First-principles data

formula & space group & case & theory & near-Fermi-level density of states (DOS, window half-width ≈ 0.2 eV) [states/eV per atom] \\
\hline
tetragonal TaNb2Mo5 & I4/mmm, no. 139 & (100)-oriented surface, slab thickness = 11.2 Å & PBEsol & 0.756 \\
orthorhombic Pd6NiIn5 & Immm, no. 71 & (001)-oriented surface, slab thickness = 12.9 Å & PBEsol & 0.452 \\